Calculated properties

amorphous InGaZnO4 (cooled at 270 K/ps), O atom (bonded to 3 In and 1 Zn; 2.63 Å from the defect) at an O vacancy holding one H (charge -1; as H on metal; the missing O was bonded to 1 In, 1 Ga and 1 Zn; nearest metals Zn at 1.6 Å, In at 2.0 Å, Ga at 2.5 Å, Zn at 3.1 Å and Zn at 3.5 Å) by r2SCAN (remark: such values missed their lab check; a learned potential made the glass; it may ionize in a larger cell; metals trap two of the electrons, and in HSE06 such forms are almost never as stable as charge +1; includes a lasting rearrangement of the glass) → ¹⁷O quadrupolar coupling constant C_Q 2.32 MHz, asymmetry parameter η of the electric field gradient tensor 0.73